{"formula": "Cu2CdSnSe3S", "sg": "Cm", "case": "self-trapped electron", "xc": "DFT (r2SCAN)", "remark": "no self-trapped carrier was found", "trapping energy [eV]": 0.00}
{"formula": "NaP", "sg": "P212121", "case": "self-trapped hole", "xc": "DFT (r2SCAN)", "remark": "no self-trapped carrier was found", "trapping energy [eV]": 0.00}
{"formula": "CaInF5", "sg": "C2/c", "case": "self-trapped electron", "xc": "DFT (r2SCAN)", "trapping energy [eV]": 0.93, "level below conduction band [eV]": 3.52, "distortion energy [eV]": 2.59, "hopping barrier [eV]": 0.49}
{"formula": "LiTiF5", "sg": "No. 15", "case": "excess electron self-trapped as a small polaron", "xc": "DFT (r2SCAN)", "trapping energy [eV]": 1.35, "level below conduction band [eV]": 2.96, "distortion energy [eV]": 1.61, "hopping barrier [eV]": 0.40}
{"formula": "Ca3BN3", "sg": "No. 123", "case": "excess electron self-trapped as a small polaron", "xc": "DFT (r2SCAN)", "remark": "no self-trapped carrier was found", "trapping energy [eV]": 0.00}
{"formula": "Ruddlesden–Popper NaNdTiO4", "sg": "No. 129", "case": "excess electron self-trapped as a small polaron", "xc": "DFT (r2SCAN)", "remark": "The perfect crystal gains by a distortion that a defect or a carrier set off in another calculation, so it is probably unstable at 0 K, and these numbers are for the undistorted form", "trapping energy [eV]": 0.10, "level below conduction band [eV]": 0.73, "distortion energy [eV]": 0.63}
{"formula": "ZnGaON", "sg": "No. 29", "case": "excess electron self-trapped as a small polaron", "xc": "DFT (r2SCAN)", "remark": "no self-trapped carrier was found", "trapping energy [eV]": 0.00}
{"formula": "Ba3As2P4O16", "sg": "No. 15", "case": "self-trapped hole (STH)", "xc": "DFT (r2SCAN)", "trapping energy [eV]": 1.01, "level above valence band [eV]": 2.45, "distortion energy [eV]": 1.44}
{"formula": "Li2O2", "sg": "No. 189", "case": "self-trapped hole (STH)", "xc": "DFT (r2SCAN)", "trapping energy [eV]": 0.84, "level above valence band [eV]": 2.63, "distortion energy [eV]": 1.79, "hopping barrier [eV]": 0.42}
{"formula": "BaLa2ZnO5", "sg": "No. 140", "case": "self-trapped hole (STH)", "xc": "DFT (r2SCAN)", "trapping energy [eV]": 0.33, "level above valence band [eV]": 1.22, "distortion energy [eV]": 0.89, "hopping barrier [eV]": 0.18}
{"formula": "YSnF7", "sg": "No. 14", "case": "excess electron self-trapped as a small polaron", "xc": "DFT (r2SCAN)", "trapping energy [eV]": 1.49, "level below conduction band [eV]": 3.63, "distortion energy [eV]": 2.14, "hopping barrier [eV]": 0.79}
{"formula": "GaAl3O6", "sg": "P-1", "case": "self-trapped hole", "xc": "DFT (r2SCAN)", "trapping energy [eV]": 0.67, "level above valence band [eV]": 2.00, "distortion energy [eV]": 1.33}
{"formula": "BiF5", "sg": "No. 87", "case": "excess electron self-trapped as a small polaron", "xc": "r2SCAN+rVV10", "trapping energy [eV]": 0.43, "level below conduction band [eV]": 1.57, "distortion energy [eV]": 1.14, "hopping barrier [eV]": 0.26}
{"formula": "Cu2MgSiTe3S", "sg": "No. 8", "case": "excess electron self-trapped as a small polaron", "xc": "r2SCAN+rVV10", "remark": "no self-trapped carrier was found", "trapping energy [eV]": 0.00}
{"formula": "InSiTe", "sg": "No. 166", "case": "excess electron self-trapped as a small polaron", "xc": "r2SCAN+rVV10", "remark": "no self-trapped carrier was found", "trapping energy [eV]": 0.00}
{"formula": "Bi3InSn2Se8", "sg": "No. 12", "case": "self-trapped hole (STH)", "xc": "r2SCAN+rVV10", "remark": "no self-trapped carrier was found", "trapping energy [eV]": 0.00}
{"formula": "zinc-blende CdTe", "sg": "No. 216", "case": "self-trapped hole (STH)", "xc": "r2SCAN+rVV10", "remark": "no self-trapped carrier was found", "trapping energy [eV]": 0.00}
{"formula": "HgZn2S3", "sg": "No. 43", "case": "excess electron self-trapped as a small polaron", "xc": "DFT (r2SCAN)", "remark": "no self-trapped carrier was found", "trapping energy [eV]": 0.00}
{"formula": "TiO2(B)", "sg": "No. 12", "case": "excess electron self-trapped as a small polaron", "xc": "DFT (r2SCAN)", "trapping energy [eV]": 0.12, "level below conduction band [eV]": 0.62, "distortion energy [eV]": 0.50}
{"formula": "Be4Te3Se", "sg": "No. 115", "case": "excess electron self-trapped as a small polaron", "xc": "DFT (r2SCAN)", "remark": "no self-trapped carrier was found", "trapping energy [eV]": 0.00}
{"formula": "Cu2SiSe3", "sg": "No. 9", "case": "excess electron self-trapped as a small polaron", "xc": "DFT (r2SCAN)", "remark": "no self-trapped carrier was found", "trapping energy [eV]": 0.00}
{"formula": "Sb2TeSe2", "sg": "No. 160", "case": "self-trapped hole (STH)", "xc": "r2SCAN+rVV10", "remark": "no self-trapped carrier was found", "trapping energy [eV]": 0.00}
{"formula": "K2UO4", "sg": "No. 139", "case": "self-trapped hole (STH)", "xc": "DFT (r2SCAN)", "trapping energy [eV]": 0.36, "level above valence band [eV]": 0.94, "distortion energy [eV]": 0.58, "hopping barrier [eV]": 0.06}
{"formula": "SrGa2O4", "sg": "No. 4", "case": "excess electron self-trapped as a small polaron", "xc": "DFT (r2SCAN)", "remark": "no self-trapped carrier was found", "trapping energy [eV]": 0.00}
{"formula": "GeTa2O6", "sg": "No. 9", "case": "excess electron self-trapped as a small polaron", "xc": "DFT (r2SCAN)", "trapping energy [eV]": 0.18, "level below conduction band [eV]": 0.93, "distortion energy [eV]": 0.75}
{"formula": "CdAlSbS", "sg": "No. 160", "case": "self-trapped hole (STH)", "xc": "r2SCAN+rVV10", "remark": "no self-trapped carrier was found", "trapping energy [eV]": 0.00}
{"formula": "Sr2TiO(PO4)2", "sg": "No. 9", "case": "self-trapped hole (STH)", "xc": "DFT (r2SCAN)", "trapping energy [eV]": 0.93, "level above valence band [eV]": 2.31, "distortion energy [eV]": 1.38}
{"formula": "Li2W2O7", "sg": "No. 2", "case": "self-trapped hole (STH)", "xc": "DFT (r2SCAN)", "trapping energy [eV]": 0.91, "level above valence band [eV]": 2.32, "distortion energy [eV]": 1.41, "hopping barrier [eV]": 0.40}
{"formula": "SrMg2S3", "sg": "No. 164", "case": "excess electron self-trapped as a small polaron", "xc": "DFT (r2SCAN)", "remark": "no self-trapped carrier was found", "trapping energy [eV]": 0.00}
{"formula": "BaSrCu2Se2F2", "sg": "P4mm", "case": "self-trapped hole", "xc": "DFT (r2SCAN)", "remark": "no self-trapped carrier was found", "trapping energy [eV]": 0.00}
{"formula": "Na3Cd2AsO6", "sg": "No. 12", "case": "excess electron self-trapped as a small polaron", "xc": "DFT (r2SCAN)", "remark": "no self-trapped carrier was found", "trapping energy [eV]": 0.00}
{"formula": "Sr3(BO3)P", "sg": "No. 194", "case": "excess electron self-trapped as a small polaron", "xc": "DFT (r2SCAN)", "remark": "no self-trapped carrier was found", "trapping energy [eV]": 0.00}